Computed values

Calculations on N₂H₄* → 2 NH₂* on Cp-precovered Mo(110) (1.7 Cp/nm²) (supercell area of 1.75 nm²) with r2SCAN+rVV10//rev-vdW-DF2 (remark: the same calculation in rev-vdW-DF2 missed its lab check on clean surfaces' barriers) yield an activation barrier from the adsorbed reactant of 0.33 eV and a reverse activation barrier from the separately adsorbed products of 3.28 eV.

Calculations on the reaction C2H2(g) → C2H2* (addition to dangling bonds; one C atom bonds to each site) at the two atoms of one dimer (bare Ge and bare Ge) on Si(001)-(2×1) with all other surface sites capped by H (2.36 nm² supercell) with r2SCAN+rVV10 yield a C-Ge distance at the transition state (a bond that the reaction forms, shorter of two) of 2.11 Å, a C-Ge distance at the transition state (a bond that the reaction forms, longer of two) of 2.98 Å and a lower bound on the transition state's imaginary frequency of 214 cm-1.

With r2SCAN+rVV10, we obtain for SiH₄ adsorbed on the amorphous Al₂O₃ surface carrying 7.2 OH per square nanometre (coverage 0.90 × 10¹⁴ cm⁻², molecular state) (remark: one small patch, and a learned potential made the glass; the surface is metastable, as it has a lower form; a bond of the surface opens) a shortest nonbonded distance from adsorbate Si to surface O of 2.88 Å and a largest change in Si-H bond length on adsorption of 0.015 Å.

With PBEsol, we obtain for Ni_3/MgO(100) (clean surface) (lowest-lying isomer found, unreacted with the support) (remark: the same calculation in r2SCAN+rVV10 missed its lab check) a binding energy per atom against isolated adatoms (positive if bound) of 1.03 eV, an energy to detach one atom as an isolated adatom of 1.80 eV, an energy per atom relative to the bulk metal of 2.34 eV and a binding energy per atom against free atoms (positive if bound) of 3.12 eV.

Calculations on the C–vacancy complex (C_{N}–V_{O}) in sinoite (Si₂N₂O) (charge state -1) with r²SCAN (remark: such values missed their lab check; the frozen core may make Si's shifts 10 to 20% too large) yield an initial-state Si 2p binding-energy shift from the perfect crystal (one atom 1.0 Å from the defect's centre) of -1.45 eV, an initial-state Si 2p binding-energy shift from the perfect crystal (one atom 2.5 Å from the defect's centre) of -1.50 eV, an initial-state Si 2p binding-energy shift from the perfect crystal (one atom 2.6 Å from the defect's centre, the lower in value of 2 sorts there) of -1.50 eV and an initial-state Si 2p binding-energy shift from the perfect crystal (one atom 2.6 Å from the defect's centre, the higher in value of 2 sorts there) of -0.68 eV.

With r2SCAN+rVV10, we obtain for the reaction Si-H* + HfCpCl3 → Si-HfCl3* + CpH (HfCpCl3 = trichloro(cyclopentadienyl)hafnium) on H-passivated Si(100)-2×1 with each dimer atom bonded to one H (surface cell area 1.18 nm²) (remark: this method missed its lab check on barriers; the saddle may be that of another motion) an activation barrier (from the adsorbed state) of 2.01 eV and a transition-state energy (relative to the separated reactants) of 1.54 eV.

With r2SCAN-D4//ωB97X-D3(BJ), we obtain for gaseous AlMe(OH2) (name: aqua(methyl)aluminium) (remark: not checked against measurements) a vertical ionization energy of 6.64 eV and an adiabatic ionization energy of 6.30 eV.

Calculations on gaseous Ga(hfac)3 (hfac: hexafluoroacetylacetonato) with PBE0-D3(BJ) yield a shortest Ga-O distance (centre to ligand) of 1.950 Å, a longest Ga-O distance (centre to ligand) of 1.965 Å, an intrinsic atomic orbital charge on the central Ga of 1.20 e and a Bader charge on the central Ga of 2.10 e.

With r²SCAN, we obtain for the Hf–vacancy complex (Hf_{Si}–V_{O}) in alpha-quartz SiO₂ in P3₂21, no. 154 (spin state with total moment 0 μB for defect charge +2 and 1 μB for defect charge +1, metastable form of the defect at charge +1) (remark: it has rearranged away from the named sites; one charge is never the lowest (negative U); an unsure charge correction; one vibration describes it poorly; from an extrapolated curve; such barriers missed their lab check, and real ones can be far lower) a Marcus capture barrier (electron capture at charge +2) of 0.17 eV and a Marcus capture barrier (hole capture at charge +1) of 0.56 eV.

Calculations on an O atom (bonded to 4 Hf at 2.06 to 2.47 Å; 3.6 Å into the amorphous HfO2 from the SiO2/HfO2 interface nearest the channel's upper face) in a stack of HfO₂ on (001) Si with a nitrided SiO₂ IL with HSE06 ΔSCF (remark: atoms' shifts narrowly missed their lab check; one small model of the interface; includes this model's interface dipole) yield a core-level O 1s binding-energy shift (relative to the mean line inside the amorphous SiO2 on the channel's upper face) of -1.15 eV.

With RPBE, we obtain for an isolated Cu adatom at an Ag-alloyed B-type step edge on Cu(111) (Ag in alternate edge sites) (remark: the adatom is metastable, as it's lower once it enters or rearranges the surface; the added element's arrangement is assumed) an energy at the step's foot relative to the terrace of -0.435 eV.

Calculations on an O atom (bonded to 2 Ga and 1 Zn at 1.79 to 1.95 Å) in amorphous oxide of Ga and Zn in the atomic ratio 1:1 (defect-free quenched configuration #1) with r²SCAN (remark: such values missed their lab check; a learned potential made the glass) yield a quadrupole coupling C_Q of ¹⁷O of 5.25 MHz and a field-gradient asymmetry η of 0.86.

Calculations on SiH₃I on Ni-terminated δ-Ni₂Si(100), axes b < a < c with r2SCAN+rVV10//rev-vdW-DF2 (remark: the same calculation in rev-vdW-DF2 missed its lab check on binding energies) yield a harmonic free energy of adsorption at 10 Pa (200 °C) of -1.37 eV, a harmonic free energy of adsorption at 10 Pa (300 °C) of -1.12 eV and a harmonic free energy of adsorption at 10 Pa (400 °C) of -0.86 eV.

Calculations on diffusion of interstitial W in CoSi₂ in Fm3̄m, no. 225 with r²SCAN yield a Bader charge of W (at the transition state) of 0.01 e, a magnetic moment of W (at the transition state) of 0.0 μB, a relaxation volume (at the transition state) of 15.3 Å³, a shortest W-Si distance (at the transition state) of 2.35 Å and a shortest W-Co distance (at the transition state) of 2.81 Å.

With optB88-vdW//rev-vdW-DF2, we obtain for the reaction of adsorbed cyclo[C(CH₂CH₂)CH(O)CHCHCHCH] with adsorbed O to adsorbed cyclo[C(CHCH₂)CH(O)CHCHCHCH] and OH on Ru(101̄5) (remark: the same calculation in rev-vdW-DF2 missed its lab check; a lower path, on which other bonds change too, may exist) an activation barrier from the separately adsorbed reactants of 1.75 eV.

Calculations on Zr_Si-V_Si pair in ZrSi in Cmcm, no. 63 with r²SCAN (remark: not checked against measurements) yield a migration volume (along a) of 13.7 Å³, a Vineyard attempt frequency (along a) of 15 THz and a magnitude of the saddle's imaginary frequency (along a) of 4.1 THz.